Task: estimate the PET-MAD-S 1.6 (machine-learned potential) result for Nb3Ta2W (Cm, #8).
Answer: bulk modulus 127 GPa

Q: What does PET-OMAD-S (machine-learned potential) give for CaCu2Si2 (Fmmm, #69)?
A: The bulk modulus is 96 GPa.
Experiment gives CaCu2Si2 (I4/mmm) a bulk modulus of 93 GPa.

Q: What does DFT-PBEsol give for AlGa3P2Sb2 (C2, #5)?
A: The bulk modulus is 67 GPa.

Q: What does DFT-PBEsol give for γ′-Ni3Ti?
A: The bulk modulus is 214 GPa.

Q: What does MACE-MPA-0 (machine-learned potential) give for Cd2K2S4Sr (C2/m, #12)?
A: The bulk modulus is 22 GPa.

Q: What does DFT-r2SCAN give for RhIn2 (I4/mcm) (remark: doubtful)?
A: The bulk modulus is 108 GPa.

Task: estimate the DFT-PBEsol result for CsKS (R-3m, #166).
Answer: bulk modulus 17 GPa

Task: estimate the BEEF-vdW result for Ti3Se2 (I4/mmm).
Answer: bulk modulus 45 GPa

Q: What does PET-OMat-S (machine-learned potential) give for Au2InY3 (P4/mmm, #123)?
A: The bulk modulus is 71 GPa.

Q: What does DFT-HSE06 give for NbTa2W5 (I4/mmm, #139)?
A: The bulk modulus is 281 GPa.

Task: estimate the PET-OMat-S (machine-learned potential) result for CoRh2Ti3 (P4/mmm, #123).
Answer: bulk modulus 174 GPa

Q: What does DFT-PBEsol give for As4CdGeIn2 (I-42m, #121)?
A: The bulk modulus is 58 GPa.

Q: What does DFT-HSE06 give for B2NiRe (Amm2, #38)?
A: The bulk modulus is 339 GPa.

Q: What does DFT-PBEsol give for C2Mg2ScSn2Ti3 (Fmmm, #69)?
A: The bulk modulus is 120 GPa.

Q: What does PET-OMAD-S (machine-learned potential) give for GaHf2Zn3 (R-3m, #166)?
A: The bulk modulus is 120 GPa.

Task: estimate the MACE-MPA-0 (machine-learned potential) result for Ag2Se2Sr (P-3m1, #164).
Answer: bulk modulus 47 GPa